[HISS] interstitial Si near the interface of HfO2/SiO2 on Si(001), 1.3 Å into the amorphous HfO2 from interface 2, the first interface of SiO2 with HfO2, bonded to 1 Hf + 3 O at charge +2, bonded to 3 O + 1 Si at charge 0 (remark: one site in one model; includes a wider rearrangement of the stack; its depth differs with its charge; the same calculation in HSE06 missed its lab check): transition level above valence band of Si (+2/+1) = 1.19 eV